{"formula": "CuSnAs2", "sg": "I-42d", "xc": "SevenNet-0 (machine-learned potential)", "elastic modulus C44 [GPa]": 10.42, "highest Γ-point phonon frequency of the simulation cell [cm⁻¹]": 197.1, "Voigt-Reuss-Hill Poisson ratio ν_VRH": 0.433}
{"formula": "MgRh2PdB", "sg": "P4/mmm", "xc": "SevenNet-l3i5 (machine-learned potential)", "bulk modulus K [GPa]": 168}
{"formula": "Cd3N2", "sg": "P63/mmc", "xc": "r2SCAN", "theoretical density [g cm⁻³]": 7.431, "nearest-neighbor distance averaged over all atoms [Å]": 2.263, "a-axis length [Å]": 3.756, "lattice parameter c [Å]": 13.36, "average distance from the Cd site to its first coordination shell [Å]": 2.322, "experiment": "Cd3N2 (Ia-3): density = 7.67 g/cm³"}
{"formula": "FeCa2H6", "sg": "Fm-3m, cubic", "xc": "PBEsol", "V/N [Å3/atom]": 9.2}
{"formula": "InLuOS", "sg": "Cmme, orthorhombic", "xc": "r2SCAN", "lowest zone-center optical phonon frequency (negative if imaginary) [cm⁻¹]": -122.9}
{"formula": "In2Ge2ScGaSe6", "sg": "C2, monoclinic", "xc": "PBEsol", "V/N [Å3/atom]": 23.0}
{"formula": "Al3In3As2N3Sb", "sg": "Cm, monoclinic", "xc": "optB88-vdW", "DOS near EF (about ±0.4 eV) [states/eV per atom]": 0.112}
{"formula": "Cd2PbTe3", "sg": "Cc, monoclinic", "xc": "PBEsol", "CBM effective mass [m_0]": 0.41}
{"formula": "Al2In2As3Sb", "sg": "Cm, monoclinic", "xc": "r2SCAN", "theoretical lowest direct band-gap energy E_dir [eV]": 0.760}
{"formula": "VCa2O4", "sg": "I4/mmm, tetragonal", "xc": "PET-OMat-S (machine-learned potential)", "lowest zone-center optical phonon frequency (negative if imaginary) [cm⁻¹]": 76.41}
{"formula": "ordered In0.5Al0.5Sb", "sg": "P3m1, trigonal", "case": "-2.25% biaxial strain in the (0001) plane, other dimensions held", "xc": "r2SCAN", "nearest-neighbor distance averaged over all atoms [Å]": 2.684, "smallest first-neighbour distance of antimony [Å]": 2.655, "distance from antimony to the furthest atom in its first coordination sphere [Å]": 2.808}
{"formula": "SnLi2STe2", "sg": "P3m1, trigonal", "xc": "r2SCAN+SOC", "theoretical bandgap energy [eV]": 0.00}